Crystal & Space group & System & Method & Remark & Result \\
\hline
ordered Sn$_{0.5}$Ge$_{0.5}$(001) surface & Pmma, #51 & 18.5-Å-thick slab passivated with hydrogen & GGA-PBE & - & near-Fermi-level density of states (DOS, window half-width ≈ 0.2 eV) 0.047 states/eV per atom \\
Ta3Ge4Si2 & C222 & - & GGA-PBEsol & - & near-Fermi-level density of states (DOS, window half-width ≈ 0.2 eV) 0.382 states/eV per atom \\
Ca3Cu2O4Cl2 & I4/mmm & (101) surface, 3.8 Å film & GGA-PBE & - & near-Fermi-level density of states (DOS, window half-width ≈ 0.2 eV) 0.319 states/eV per atom \\
ordered NbAs$_{0.5}$P$_{0.5}$ & Imm2, #44 & - & GGA-PBE & doubtful & near-Fermi-level density of states (DOS, window half-width ≈ 0.2 eV) 0.176 states/eV per atom \\
Au & - & - & GGA-PBE & - & near-Fermi-level density of states (DOS, window half-width ≈ 0.2 eV) 0.293 states/eV per atom; average Fermi velocity 13.21 10⁵ m/s \\
GeSe$_{2}$ & P$\bar{3}$m1, #164 & 2D sheet, 2-layer-thick film & DFT-LDA & - & near-Fermi-level density of states (DOS, window half-width ≈ 0.2 eV) 0.295 states/eV per atom \\
DyGa2 & P6/mmm & (11-20) surface, 4.3 Å film & GGA-PBE & doubtful & near-Fermi-level density of states (DOS, window half-width ≈ 0.2 eV) 2.621 states/eV per atom \\
face-centered tetragonal In(001) surface & - & 6.9 Å thick & PW91 & doubtful & near-Fermi-level density of states (DOS, window half-width ≈ 0.2 eV) 0.550 states/eV per atom \\
MnRhP$_{4}$ & P2/m, #10 & - & r²SCAN & - & near-Fermi-level density of states (DOS, window half-width ≈ 0.2 eV) 0.253 states/eV per atom; spin polarisation in the vicinity of the Fermi level -18.09 %; maximum atom-resolved spin moment 0.576 μB \\
CrVP$_{2}$(010) surface & Imm2, #44 & 7.9 Å thick & WC & doubtful & near-Fermi-level density of states (DOS, window half-width ≈ 0.2 eV) 0.989 states/eV per atom \\
W2MoSi6 & I4/mmm & (110) surface, 4.5 Å film & GGA-PBEsol & - & near-Fermi-level density of states (DOS, window half-width ≈ 0.2 eV) 0.691 states/eV per atom \\
TiN(001) surface & - & 6.3 Å thick & AM05 & - & near-Fermi-level density of states (DOS, window half-width ≈ 0.2 eV) 0.388 states/eV per atom \\